Simulation summary

Q: What does HSE06@PBE give for 4H-CSi (biaxial ε∥ = -1.6%, (0001) plane)?
A: The calculated band gap is 3.06 eV.
In the lab, unstrained CSi (4H, P63mc) shows a band gap of 3.26 eV (indirect).

Q: What does GW (G0W0@PBE) give for CrSi₂ (#181)?
A: The calculated band gap is 0.45 eV.
In the lab, it shows a band gap of 0.35 eV (C40 hexagonal, indirect).

Task: estimate the PBE result for BP (P-6m2).
Answer: calculated band gap 0.00 eV
In the lab, BP (F-43m) shows a band gap of 2.0 eV (298 K).

Task: estimate the HSE06@PBE result for wurtzite AlN (P63mc) (+2% uniaxial strain along [11-20], other dimensions held).
Answer: calculated band gap 5.15 eV
Measurements on unstrained AlN (P63mc) find a band gap of 6.28 eV.

Q: What does HSE06@PBE give for β-Ge₃N₄ (#176) (biaxial ε∥ = +0.75%, (0001) plane)?
A: The calculated band gap is 3.43 eV.

Task: estimate the r2SCAN result for Ag₂Se₂Tl (#139).
Answer: calculated band gap 0.00 eV

Q: What does rev-vdW-DF2 give for SnTe₄Zr (#10)?
A: The calculated band gap is 0.00 eV.

Task: estimate the r²SCAN+rVV10 result for C₇Si₅ (#38).
Answer: calculated band gap 0.00 eV